First-principles data

Ir3Zn7 (space group C2/m), (010) surface plane, 7.7 Å thick layer by HSE06 -> computed band gap 0.00 eV
Sc6IrAs2 (space group P-62m) by HSE06 -> computed band gap 0.00 eV
Ba4Ag2N, (010) film, thickness ≈ 12 Å, indices referred to the ordered cell by HSE06 -> computed band gap 0.00 eV
Ti4GaGeN2 (space group P-6m2), (11-20) surface plane, 7.5 Å thick layer by HSE06 -> computed band gap 0.00 eV
Tl2TiCl2Br4 (space group C2/m), (110) surface plane, 11.5 Å thick layer by HISS+SOC -> computed band gap 3.14 eV
Pb4SnSe2Te3 (space group Imm2), (100) surface plane, 8.9 Å thick layer by HSE06 -> computed band gap 1.26 eV
RbKS (space group Pnma), (110) surface, 10.6 Å film by HSE06 -> computed band gap 2.40 eV
TiPt5, (100) film, approximately 10 Å thick by HSE06 -> computed band gap 0.00 eV
BiGaO3 (space group Pnma), (001) surface plane, 10.8 Å thick layer by LDA (remark: doubtful: the cells may differ in a second way, such as a distortion that only some of them made, so their differences needn't come from the stated change) -> computed band gap 2.48 eV
Ti3MoRh2 (space group P4/mmm), (110) surface plane, 8.8 Å thick layer by LDA -> computed band gap 0.00 eV
Sr2Pd4P3 (space group I-4m2) by HISS -> computed band gap 0.00 eV
Ni2AlP (space group P2_1/c) by HISS -> computed band gap 0.00 eV
Sc5S6 (space group C2/m) by vdW-DF3-opt2 -> computed band gap 0.00 eV
TiPt3Si6 (space group P3m1), (11-20) surface plane, 7.6 Å thick layer by HSE06 -> computed band gap 0.00 eV
Mn2IrRh2PtGa2 (space group P-4m2) by PBEsol -> computed band gap 0.00 eV
SnSiTe3 (space group P-31m) by N12 -> computed band gap 0.00 eV
LiTl2TiCl6 (space group R-3), (10-10) surface plane, 8.0 Å thick layer by HSE06 -> computed band gap 1.88 eV
Pt2NiCu9 (space group P-3m1), (0001) surface plane, 18.8 Å thick layer by HSE06 -> computed band gap 0.00 eV
Pt3Ga, (101) film, about 9 Å thick by HSE06 -> computed band gap 0.00 eV
Fe3Pt2Pd (space group P4/mmm), (101) surface, 10.4 Å film by HISS -> computed band gap 0.00 eV
Ta3MoGa2C2 (space group P3m1), (11-20) surface plane, 6.2 Å thick layer by HSE06 -> computed band gap 0.00 eV
Mo2VSe5Te (space group Cm), sheet, 1 ML by HSE12s -> computed band gap 0.48 eV
chromium tetraboride (space group Pnnm) by r2SCAN -> computed band gap 0.00 eV
LaNiRuGe2 (space group I-4m2), (100) surface plane, 6.1 Å thick layer by LDA -> computed band gap 0.00 eV